Computed values

Within hybrid DFT (HSE06), Ba2NiSeO6 (P63mc) is found to have a V/N of 13.2 Å3/atom.
Within DFT (r2SCAN), β-SrBr2 (Fm-3m) is found to have a ΔEf of -2.41 eV/atom. In experiments on SrBr2 (P4/n), the formation enthalpy is -171.7 kcal/mol (298 K).